Calculated properties

1. Cd4S3Se (P3m1), neutral Se vacancy, 32-atom cell, from the pure elements: DFT-PBEsol formation enthalpy 2.60 eV
2. ordered AlP$_{0.4}$As$_{0.6}$ (Imm2), neutral As vacancy (VAs) (site 2 of 2), relative to the pure elements, supercell of 30 atoms: MACE-MPA-0 (machine-learned potential) formation enthalpy 3.42 eV
3. Pt$_2$Al$_3$ (P$\bar{3}$m1), neutral Al vacancy (VAl) (6-fold site), 45-atom cell, Al-rich growth conditions: DFT-r2SCAN (remark: doubtful) formation enthalpy 2.39 eV
4. GaAlNP (P3m1), neutral Ga vacancy (next to 1 N and 3 P), under -1% of biaxial strain in the (0001) plane (on the ordered crystal's own axes), 32-atom cell, from the pure elements: DFT-PBE (remark: doubtful: it includes the strain energy of another functional's geometry) formation enthalpy -1.16 eV
5. Cd5S3Se2 (R3m), neutral S vacancy (site 1 of 3), 30-atom cell, from the pure elements: DFT-PBE formation enthalpy 2.60 eV
6. RbLuS$_2$ (R$\bar{3}$m), neutral S self-interstitial ($\mathrm{S_{i}}$), relative to the pure elements, supercell of 28 atoms: PBE+D4 formation enthalpy 1.32 eV
7. rhombohedral BiAlO$_3$, neutral H interstitial ($\mathrm{H_{i}}$), relative to the pure elements, supercell of 40 atoms: PBE+D3 (remark: doubtful: it includes the strain energy of another functional's geometry) formation enthalpy 2.28 eV
8. ordered Ta$_{0.6}$Nb$_{0.4}$C (C2/m), neutral C vacancy (VC) (site 1 of 3), relative to the pure elements, supercell of 30 atoms: DFT-PBE (remark: doubtful: it includes the strain energy of another functional's geometry) formation enthalpy 0.37 eV
9. Ti$_4$C$_3$ (C2/m), neutral C vacancy (VC) (5-fold site), (10$\bar{1}$0) biaxial strain ε = +3%, 28-atom cell, Ti-rich limit: DFT-PBEsol formation enthalpy 0.71 eV
10. ordered W$_{0.5}$Mo$_{0.5}$Se$_2$ (P$\bar{6}$m2), neutral Se vacancy (VSe) (next to 3 Mo), relative to the pure elements, supercell of 24 atoms: DFT (LDA) (remark: doubtful: it includes the strain energy of another functional's geometry) formation enthalpy 3.49 eV
11. InGa$_2$Al$_3$As$_6$ (P1), neutral O interstitial ($\mathrm{O_{i}}$), relative to the pure elements, supercell of 24 atoms: DFT-r2SCAN (remark: doubtful: it includes the strain energy of another functional's geometry) formation enthalpy -1.86 eV
12. akimotoite (magnesium metasilicate) (R$\bar{3}$), neutral Si-on-Mg antisite defect (SiMg), relative to the pure elements, supercell of 40 atoms: DFT-r2SCAN formation enthalpy 6.67 eV
13. Sc2InAlN4 (Pmm2), neutral Al-on-In antisite, 32-atom cell, from the pure elements: r²SCAN+rVV10 (remark: doubtful: it includes the strain energy of another functional's geometry) formation enthalpy -2.90 eV
14. ordered CdTe$_{0.5}$S$_{0.5}$ (P$\bar{4}$m2), neutral S-on-Te antisite defect (STe), relative to the pure elements, supercell of 32 atoms: PET-OMAD-S+D3(BJ) (machine-learned potential) formation enthalpy -0.79 eV
15. Li2NiO2 (Immm), neutral O vacancy, 45-atom cell, from the pure elements: DFT-r2SCAN formation enthalpy 4.46 eV
16. Ag2CuAl9 (P4/mmm), neutral B interstitial, 24-atom cell, from the pure elements: PET-OMAD-S (machine-learned potential) formation enthalpy 0.78 eV